When Sr2RhGa (R3m) is calculated with r2SCAN, from the optical spectrum, the Drude plasma energy ħω_p is 3.84 eV.